Simulation summary

Within RPBE on r²SCAN+rVV10 geometries, the short-circuited TiN(111)/Pca2_1-Hf0.5Zr0.5O2(001)/TiN(111) heterostructure with each electrode terminated by its N plane (NaCl-type TiN strained onto a cation-ordered film of 8 cation planes, sharp-interface monodomain model, polarization relative to the cubic CaF₂-type structure) (remark: the same calculation in HSE06 missed its lab check; an electrode reconstructed) is found to have an electron barrier (interface that the polarization points away from) of 2.46 eV, an electron barrier (interface that the polarization points toward) of 3.92 eV, a hole barrier (interface that the polarization points away from) of 1.73 eV and a hole barrier (interface that the polarization points toward) of 0.27 eV.